Calculated properties

BaAu2GaIn [F222]
functional: DFT-HSE06
mean density of states in a window of roughly ±0.4 eV centred on EF: 0.475 states/eV per atom

Ni9InSb2 [P-3m1]
functional: DFT-r2SCAN
mass density: 9.788 g/cm3
mean NN distance: 2.590 Å
a: 5.219 Å
unit-cell parameter c: 6.376 Å
average distance between In and its 12 nearest neighbours: 2.615 Å
average distance between Sb and its 12 nearest neighbours: 2.604 Å

KNa2As [R3m]
functional: DFT-PBEsol
bulk elastic modulus: 14 GPa

MgCu5 [#65]
functional: DFT-r2SCAN
mean density of states in a window of roughly ±0.2 eV centred on EF: 0.296 states/eV per atom

WTe2 [R3m], -1.5% biaxial strain in the (0001) plane
functional: PBEsol on HSE06 bands + SOC
direction-averaged μe at room temperature: 806.7 cm² V⁻¹ s⁻¹
average electron mobility in the strained plane at room temperature: 788.0 cm² V⁻¹ s⁻¹
cross-plane electron mobility (normal to the strained plane, 300 K): 844.1 cm² V⁻¹ s⁻¹
μp at room temperature (isotropic average): 419.1 cm² V⁻¹ s⁻¹
average hole mobility in the strained plane at room temperature: 626.8 cm² V⁻¹ s⁻¹
hole mobility μ⊥ at room temperature (perpendicular to the strain plane): 3.760 cm² V⁻¹ s⁻¹

Ba2Sc2Ag2Te5Se [#38]
functional: DFT-PBEsol
remark: doubtful
εs: 25.9

HfNbC [#31]
functional: PET-OMat-S (machine-learned potential)
remark: without LO-TO splitting
highest phonon wavenumber at q = 0 (without LO–TO splitting): 641 cm⁻¹

Ti4ZrMo3C4 [#160]
functional: DFT-PBEsol
atomic volume: 13.0 A^3/atom

PtRhCu6 [#123]
functional: DFT-r2SCAN
mean density of states in a window of roughly ±0.2 eV centred on EF: 0.648 states/eV per atom

cobalt monoboride (CoB) [#63]
functional: DFT (LDA)
mean density of states in a window of roughly ±0.2 eV centred on EF: 0.331 states/eV per atom
Fermi velocity averaged over the Fermi surface: 3.341 10⁵ m/s

PdCuGa2 [P4/mmm], on the lattice of PdCuAl2
functional: SCAN+rVV10
mean density of states in a window of roughly ±0.2 eV centred on EF: 0.195 states/eV per atom

Hf3Sc3Ru4Ga2 [#139]
functional: DFT-r2SCAN
mass density: 9.774 g/cm3
mean NN distance: 2.778 Å
a: 4.612 Å
unit-cell parameter c: 19.40 Å
average distance between Sc and its 14 nearest neighbours: 3.003 Å
average distance between Hf and its 14 nearest neighbours: 3.003 Å